Simulation summary

Crystal; Symmetry; Case; Method; Remark; Result
the aqueous cleavage of the Si-N bond of Si(NH2)3-N(SiH3)2 (a cluster model of silicon nitride) by water (helped by NH3); -; 3 further explicit waters, etchant at 1 mol/L, associative path; B3LYP-D4/C-PCM; "this method missed its lab check; ωB97M-V's Si-N barriers are far below those from measured etch rates"; Gibbs free energy increase at 25 °C between the two points that define the ωB97M-V barrier 78.8 kJ/mol
non-crystalline Si3N4 with surface concentrations [NH2] = 4.3 nm⁻² and [NH] = 4.3 nm⁻²; -; etch step (*N)3SiF + HF(g) → (*N)2SiF2 + *NH (HF breaking the Si-N back bond), Si site with initial bond lengths Si-F 1.60 Å and Si-N 1.73, 1.76, 1.78 Å, breaking the 1.78 Å bond, 1.16 nm² cell; transition-state theory on RPBE//r2SCAN+rVV10; "r2SCAN+rVV10 missed its lab check on barriers; its edge-sharing tetrahedra may be unusually reactive; one patch of a glass that a learned potential made; one site of one small amorphous model; the surface is metastable, as it has a lower form"; "log10(r/s⁻¹) for barrier crossing per vacant site from the gas at 1 Torr and 250 °C -6.3; log10(r/s⁻¹) for barrier crossing per vacant site from the gas at 1 Torr and 600 °C -2.8; log10 of the rate constant in s⁻¹ for reaction from the adsorbed state at 25 °C -9.5; log10 of the rate constant in s⁻¹ for reaction from the adsorbed state at 250 °C -0.2; log10 of the rate constant in s⁻¹ for reaction from the adsorbed state at 600 °C 4.8"
amorphous phase of LaAlO3; -; reaction La-O + NH3 → La-NH2 + H-O of one molecule with one La-O bond, one representative site: d(La–O) = 2.59 Å, attacked La neighbors 7 O, leaving O neighbors 1 Al + 3 La, ∠La–O–X = 92°, 99°, 102° from this bond; PBE0-D3(BJ) on r2SCAN+rVV10 geometries; "a learned potential made the glass; a higher saddle may lie on the way"; calculated E_g(Γ) at the transition state 6.03 eV
LaF3(0001); -; reaction La(Me2amd)3* → La vacancy + La(Me2amd)3(g) (Me2amd = N,N'-dimethylacetamidinate) at a top La atom (originally bonded to 9 F), 1.33 nm² slab cell; HSE06-D3(BJ)//r2SCAN+rVV10; "not checked against measurements; a state may be metastable; crowded by its periodic images"; desorption energy of the volatile etch product 4.05 eV
Ru (ruthenium); P6_3/mmc, #194; unsupported Ø 0.94 nm nanowire with [2-1-10] axial orientation, made, 14-atom repeat unit; PBEsol on rescaled r2SCAN geometries; "functionals differ widely on its moments; its moments gain little, and may vanish with more k-points"; largest local magnetic moment on any atom 0.00 Bohr magnetons
amorphous In-Ga-Zn oxide (In:Ga:Zn = 10:1:1); -; "In atom (bonded to 5 O; 3.47 Å from the defect) at an O vacancy (charge +2; the missing O was bonded to 3 In; nearest metals In at 2.3 Å, In at 2.5 Å, In at 3.0 Å, In at 3.2 Å and In at 3.5 Å)"; HSE06 on r2SCAN geometries; "such values missed their lab check, which had only other elements; a learned potential made the glass; the sign means little, as η is near 1"; ¹¹⁵In NQCC (C_Q) -317 MHz
thermal ALD of Mo on Mo(321) from Mo(C6H6)2, then O3; -; doses: 10 Pa for 2 s then 100 Pa for 10 s, with 5 s purges; a mean-field microkinetic model on rev-vdW-DF2 (worse than guessing on published processes); "this model missed its lab check; every site acts as a step edge in the model; the precursor already loosens a ligand as it lands; the model has no sink for the precursor's carbon, so any that stays limits growth; saturation is unsure, as dense layers rebuild the surface; rests on which adsorbates are assumed to crowd each other; the precursor may go on decomposing, so the real window may end far lower; the film may be impure; by-products leave only because the model's crowding weakens their binding; near this end, the lack of growth may be false, as a ligand can't leave in the model"; lower limit of the ALD temperature window (scanned from 50 to 400 °C) 350 °C
2-cation-layer free-standing (0001) slab of hexagonal wurtzite AlN (P63mc); -; 2×2 cell, with 1 × (N³⁻ added on the positive face and N³⁻ taken off on the negative face) per 33 Å² cell, faces named by its polarization as cut; r2SCAN+rVV10; "not checked against measurements; the film left that phase as it relaxed, and what it became depends on the search; the phase may yet survive in DFT"; d_1,2 (cation layers numbered from the P+ surface) 2.410 angstrom
amorphous HfO2 surface bearing 6.7 OH groups per nm²; -; "reaction [C4H9S]* + HfCp2Me2 → Me* + [C4H9S]Hf(C5H5)2Me (HfCp2Me2 = bis(cyclopentadienyl)dimethylhafnium) at a full inhibitor layer of butanethiol (bound by BuSH + OH* → C4H9S* + H2O; 3.3 per nm²), less one molecule per cell,, in-plane cell area 1.19 nm²"; HSE06-D3(BJ)//r2SCAN+rVV10; "not checked against measurements; an unconfirmed saddle; one patch of a glass that a learned potential made"; "TS energy relative to separated reactants 0.26 eV; activation barrier from the adsorbed state 1.17 eV"
Bi2Hf; Pnnm, #58; r2SCAN-optimized geometry with lattice parameters c < a < b; r2SCAN with spin–orbit coupling; without dispersion, so weakly bound layers or chains may lie too far apart; ballistic-limit conductance per cross-sectional area, current crossing the (111) plane 0.0923 ×10¹⁵ S/m²
gaseous RuI; -; name: ruthenium monoiodide; CCSD(T)//ωB97X-D3(BJ); "not checked against measurements; not a one-electron transition, so may not be a spectrum's first strong band; probably a little low, as the bonds to iodine come out too short"; vertical detachment energy (VDE) of the anion 1.74 eV
an isolated pair of neutral Be and Pb atoms; -; lowest electronic state found; scalar-relativistic r2SCAN; -; "energy gap between the two lowest electronic configurations found at 0.6 Å 0.17 eV; energy gap between the two lowest electronic configurations found at 0.7 Å 0.60 eV; energy gap between the two lowest electronic configurations found at 0.8 Å 0.45 eV; energy gap between the two lowest electronic configurations found at 0.9 Å 0.09 eV; energy gap between the two lowest electronic configurations found at 1 Å 0.19 eV; energy gap between the two lowest electronic configurations found at 1.1 Å 0.33 eV"